Task: estimate the r2SCAN meta-GGA result for hydrogen interstitial (H_i) in amorphous In2O3 (remark: a learned potential made the glass; the activation energy is too high, to judge by measurements).
Answer: std. dev. over samples of the long-range hopping barrier from the deepest site, charge +1 0.07 eV